DFT results

According to r²SCAN, Mg3Rh3Sb (space group R-3m) has a plasma energy ħω_p of 3.23 eV, an rms electron group velocity at E_F of 3.71 ×10⁵ m/s, a ρ·λ of 19.9 ×10⁻¹⁶ Ω m², a minimum plasma frequency of 3.22 eV, a ħω_p (max) of 3.23 eV and a product of resistivity and electron mean free path along the most favourable axis of 18.1 ×10⁻¹⁶ Ω m².